First-principles data

Calculations on O-site N in monoclinic HfO2 (lowest-energy configuration for each charge state) with DFT-r2SCAN (remark: the supercell may bias an open shell's anisotropy; not checked against measurements) yield a strain derivative of the defect formation energy, dE_f/dε, for biaxial tension in the (001) plane, q = +4, E_F at the VBM of -29 meV/% and a rate of change of formation energy with axial tensile strain, stress applied along [100] only, charge +4, electron chemical potential at the valence band maximum of 11 meV/%.

With DFT-r2SCAN, we obtain for a complex of an O interstitial and Ga-site Al in GaInO4Zn (P2/m, no. 10) (ordered cation sublattice, most stable configuration taken separately for each charge state) (remark: the supercell may bias an open shell's anisotropy; not checked against measurements) a strain derivative of the defect formation energy, dE_f/dε, for biaxial tension in the (001) plane, q = +1, E_F at the VBM of 84 meV/% and a rate of change of formation energy with axial tensile strain, stress applied along [100] only, charge +1, electron chemical potential at the valence band maximum of 3 meV/%.

Calculations on P on O's site in alpha-quartz SiO2 (P3221) (in its lowest form at each charge) with DD-r²SCAN (remark: the spin is unsure; the supercell may bias an open shell's anisotropy; not checked against measurements) yield a strain derivative of the defect formation energy, dE_f/dε, for biaxial tension in the (001) plane, q = +1, E_F at the VBM of -83 meV/%, a lowest slope of formation energy vs. tensile strain among defect orientations, uniaxial stress along [100], charge +1, Fermi level at the valence band maximum of -86 meV/% and a max. dE_f/dε over orientations (uniaxial stress ∥ [100], tensile ε > 0, q = +1, E_F = E_VBM) of -5 meV/%.

With DFT-HSE06, we obtain for a complex of an O interstitial and an O interstitial in α-Al2O3 (lowest-energy configuration for each charge state) (remark: the supercell may bias an open shell's anisotropy; not checked against measurements) a strain derivative of the defect formation energy, dE_f/dε, for biaxial tension in the (001) plane, q = +2, E_F at the VBM of -449 meV/%, a lowest slope of formation energy vs. tensile strain among defect orientations, uniaxial stress along [100], charge +2, Fermi level at the valence band maximum of -211 meV/% and a max. dE_f/dε over orientations (uniaxial stress ∥ [100], tensile ε > 0, q = +2, E_F = E_VBM) of -117 meV/%.

Calculations on Zn on Ga's site in beta-Ga2O3 (C2/m) (in its lowest form at each charge) with DFT-r2SCAN (remark: the supercell may bias an open shell's anisotropy; not checked against measurements) yield a strain derivative of the defect formation energy, dE_f/dε, for biaxial tension in the (001) plane, q = +1, E_F at the VBM of -134 meV/% and a rate of change of formation energy with axial tensile strain, stress applied along [100] only, charge +1, electron chemical potential at the valence band maximum of -71 meV/%.

With DFT-r2SCAN, we obtain for Si-site Ti in beta-N4Si3 (lowest-energy configuration for each charge state) (remark: the supercell may bias an open shell's anisotropy; not checked against measurements) a strain derivative of the defect formation energy, dE_f/dε, for biaxial tension in the (001) plane, q = -2, E_F at the VBM of -223 meV/%, a lowest slope of formation energy vs. tensile strain among defect orientations, uniaxial stress along [100], charge -2, Fermi level at the valence band maximum of -161 meV/% and a max. dE_f/dε over orientations (uniaxial stress ∥ [100], tensile ε > 0, q = -2, E_F = E_VBM) of -2 meV/%.